Calculated properties

LiLa2ReO6 in P2_1/c, No. 14 was studied in r2SCAN, where its magnetic moment equals 0.00 μ_B/atom.